Crystal; System; Functional; Remark; Ground-state intrinsic atomic orbital (IAO) charge on the carbon atom [e]
SiO2 on the {0001} faces of 4H-SiC (structural model 2); "C atom (bonded to 4 Si at 1.81 to 1.99 Å; 1.8 Å from the defect's centre; 1.2 Å into the 4H-SiC from the interface at the Si face (0001) of 4H-SiC) at a Si dangling bond (backed by three C) (charge +1; 1.1 Å into the 4H-SiC from the interface at the Si face (0001) of 4H-SiC) in a stack"; HSE06 hybrid DFT; one small model of the interface; -1.07